PBE gives Sc2GeHfO7 (Cm, monoclinic) (under biaxial strain of +2% in the (001) plane) a CBM effective mass of 1.69 mₑ.
r2SCAN+rVV10 gives ZrWS4 (P-6m2, hexagonal) (remark: doubtful) an electronic DOS in a window of about ±0.2 eV centered on the Fermi energy of 0.167 states/eV per atom.
PBEsol0 predicts that Sc2InAlN4 (Cm) (at 5 GPa) has a computed energy band gap of 3.12 eV.
PBE gives Ni3AgCu2Sn2 (Cmmm) (-0.8% biaxial strain in the (100) plane) a volume per atom of 14.4 Å³ per atom.
PBE gives IrCo2 (P3m1) (+0.5% uniaxial strain along [1-100]) a volume per atom of 12.4 Å³ per atom.
PBE gives Fe2CoPd5 (P4/mmm, tetragonal) (under biaxial strain of +1.5% in the (100) plane) an electronic DOS in a window of about ±0.2 eV centered on the Fermi energy of 0.659 states/eV per atom, a degree of spin polarisation around EF of -53.42 % and a maximum site-projected spin moment of 3.100 μB.
rev-vdW-DF2 predicts that ordered Zr0.25Ti0.75O2 (C222, orthorhombic) has a CBM effective mass of 0.66 mₑ.
PBEsol predicts that Mn5O8 (C2/m, monoclinic) (under biaxial strain of -1% in the (001) plane) (remark: doubtful: this method may have relaxed the cell to another structure than the given one) has a net magnetic moment μ of 0.08 Bohr magnetons per atom.